Calculated properties

## Ba2CaPd4In3 (P-4m2)
DFT-r2SCAN results
DOS at the Fermi level: 0.61 per eV per atom

## PdSn4 (Ccce, no. 68)
DFT-r2SCAN results
DOS at the Fermi level: 0.32 per eV per atom

## La2Pd2Zn3 (C2/m, no. 12)
DFT-r2SCAN results
DOS at the Fermi level: 0.52 per eV per atom

## BaPdCuAl5 (Imm2, no. 44)
DFT-r2SCAN results
DOS at the Fermi level: 0.29 per eV per atom

## YMn2Ge2 (I4/mmm, no. 139)
DFT-r2SCAN results
DOS at the Fermi level: 0.48 per eV per atom

## Ba2RhPt3Ga4 (P-4m2)
DFT-r2SCAN results
DOS at the Fermi level: 0.38 per eV per atom

## Pd5Pt2In2 (C2/m, no. 12)
DFT-r2SCAN results
DOS at the Fermi level: 0.47 per eV per atom

## Sc4Zr3TaN8 (R-3m)
DFT-r2SCAN results
DOS at the Fermi level: 0.26 per eV per atom

## CrRuIr2 (Pmm2)
DFT-r2SCAN results
DOS at the Fermi level: 0.55 per eV per atom

## Rb2TlNpSe4 (P2/m, no. 10)
r2SCAN+rVV10 results
DOS at the Fermi level: 0.24 per eV per atom

## Co2NiGa (Cmcm, no. 63)
DFT-r2SCAN results
DOS at the Fermi level: 0.57 per eV per atom

## Ti4Pt2Zn5 (P2/m, no. 10)
DFT-r2SCAN results
DOS at the Fermi level: 0.50 per eV per atom

## YIrH5 (Immm, no. 71)
DFT-r2SCAN results
DOS at the Fermi level: 0.058 per eV per atom

## Sr3In2Sn (Cmmm, no. 65)
DFT-r2SCAN results
DOS at the Fermi level: 0.30 per eV per atom

## Co2Pt (Cm, no. 8)
DFT-r2SCAN results
DOS at the Fermi level: 0.79 per eV per atom

## YNbAl4 (F-43m, no. 216)
DFT-r2SCAN results
DOS at the Fermi level: 0.087 per eV per atom

## palladium ditelluride (PdTe2) (Cmc21, no. 36)
r2SCAN+rVV10 results
DOS at the Fermi level: 0.45 per eV per atom

## Pt5ZnGe (P4/mmm, no. 123)
DFT-r2SCAN results
DOS at the Fermi level: 0.61 per eV per atom

## Nb2Ru5ZnB2 (P4/mbm)
DFT-r2SCAN results
DOS at the Fermi level: 0.49 per eV per atom

## Cu3Au4Ga (Pmma, no. 51)
DFT-r2SCAN results
DOS at the Fermi level: 0.28 per eV per atom

## Co2RhIr (I-4m2, no. 119)
DFT-r2SCAN results
DOS at the Fermi level: 1.14 per eV per atom

## V7Ge (Pm-3, no. 200)
DFT-r2SCAN results
DOS at the Fermi level: 0.88 per eV per atom

## Sc3PSe2 (C2/m, no. 12)
DFT-r2SCAN results
DOS at the Fermi level: 0.47 per eV per atom

## Y3PdPt2Sn3 (P-62m)
DFT-r2SCAN results
DOS at the Fermi level: 0.31 per eV per atom